Computed values

| formula | system | method | remark | isotropic ²⁹Si hyperfine coupling a [MHz] | axial ²⁹Si hyperfine coupling b (A∥ = a + 2b) [MHz] |
|---|---|---|---|---|---|
| 4H-silicon carbide | Hg substituting for Si, 4H polytype, charge 0, spin 1, on the hexagonal site of Si, about Cs symmetry, nucleus: Si with 4 C at 1.85 to 1.89 Å, 1.85 Å from the atom with the most spin, mean of 4 alike | PBEsol on HSE06 geometries | the isotropic part lacks core polarization | 5.92 | -0.16 |